DFT results

Q: What does HSE06 give for a substitutional Mn impurity at the Hf site (Mn_Hf) in m-hafnium(IV) oxide (charge +1, spin 2, about C1 symmetry, nucleus: O with 1 Mn at 1.86 Å and 2 Hf at 2.08 Å, 1.86 Å from the atom with the most spin) (remark: the ground state is unsure)?
A: The ¹⁷O A-tensor eigenvalue of smallest magnitude is -1.85 MHz, the intermediate-magnitude principal value of the ¹⁷O hyperfine tensor is -4.78 MHz, the largest-magnitude principal value of the ¹⁷O hyperfine tensor is 8.96 MHz and the core spin-polarisation contribution to A_iso(¹⁷O) is -1.60 MHz.